OH-covered m-HfO2(-111) (terminal hydroxyls: 2.3 nm⁻², bridging hydroxyls: 2.3 nm⁻²), reaction O-H* + MoO2Cl2 → O-MoO2Cl* + HCl at a full inhibitor layer of (dimethylamino)trimethylsilane (bound by SiMe3(NMe2) + H* → SiC3H9* + C2H7N; 3.1 per nm²), A = 1.31 nm², P = 10 Pa by transition-state theory on ωB97M-V//r2SCAN+rVV10 (remark: not checked against measurements; from a constrained structure, not a true saddle; the products lie above the transition state; with estimated vibrations) → common logarithm of the net per-site reaction rate in s⁻¹ at 250 °C, competition from other reactions ignored -10.9, common logarithm of the net per-site reaction rate in s⁻¹ at 400 °C, competition from other reactions ignored -8.3, common logarithm of the net per-site reaction rate in s⁻¹ at 550 °C, competition from other reactions ignored -6.7